Simulation summary

According to PBEsol on HSE06 geometries, a Pt_Si-Se_Si pair in diamond cubic Si (charge 0, spin 1, about C3v symmetry) (remark: the ground state is unsure; a mean over unlike nuclei or directions; not a gapped ground state in this method; sensitive to the k-mesh) has a net spin magnetization summed over all Pt sites of 0.20 electrons, a net spin magnetization summed over all Se sites of 0.05 electrons and a net spin magnetization summed over all Si sites of 1.75 electrons.